DFT results

Within r2SCAN, migration of Mg along a Σ3 [1-10](112) symmetric tilt grain boundary in fcc-Rh (remark: this method missed its lab check) is found to have a ΔE<sub>sub</sub> of Mg relative to the most stable Mg state there of 0.00 eV, a substitutional magnesium–rhodium vacancy pair energy relative to the most stable magnesium state there of 1.13 eV and an energy of the Mg interstitial/interstitialcy relative to the lowest-energy Mg configuration there of 2.55 eV.